{"compound": "double perovskite barium gadolinium tantalum oxide", "space_group": "I4/m, #87", "method": "r²SCAN", "heat of formation [eV per atom]": -3.43}
{"compound": "RbGaO2", "space_group": "Pbca", "method": "r²SCAN", "heat of formation [eV per atom]": -2.01}
{"compound": "Ba4TiP4", "space_group": "P-43n", "method": "r2SCAN+rVV10", "heat of formation [eV per atom]": -1.32}
{"compound": "MnCd₁₆Hg₁₅O₁₆Se₁₆", "space_group": "P1, #1", "method": "r²SCAN", "heat of formation [eV per atom]": -0.66}